With HSE06, we obtain for a Pb_Na center in KNaTa2O6 [Fm-3m] (1/4 substitution) (remark: doubtful: it includes the strain energy of another functional's geometry) a substitution energy of 2.91 eV.
With r²SCAN+D3(BJ)+SOC, we obtain for a Sn_Ta center (7-fold site) in Ta3B4 [Immm] (1/15 substitution) (remark: doubtful: it includes the strain energy of another functional's geometry) a substitution energy of 5.50 eV.